Simulation summary

formula & theory & remark & log10 of the forward rate constant in s⁻¹ at 200 °C & log10 of the forward rate constant in s⁻¹ at 300 °C & log10 of the forward rate constant in s⁻¹ at 400 °C & log10 of the backward rate constant in site⁻¹ s⁻¹ at 300 °C and unit coverages \\
\hline
the reaction cyclo[C(C)CHCHCHCH]* → cyclo[C(C)CCHCHCH]* + H* on Ir(111) & harmonic transition-state theory on r2SCAN+rVV10//rev-vdW-DF2 & the same calculation in rev-vdW-DF2 missed its lab check on barriers & 4.2 & 5.9 & 7.1 & 7.1 \\